First-principles data

formula, space group, functional, result
Ti3Mo2Si2C7, R3m, r²SCAN, heat of formation -0.06 eV/atom
TaNb2, Cmmm, HSE06, minimum optical phonon frequency ω_min at the Γ point (imaginary modes negative) 78.63 cm⁻¹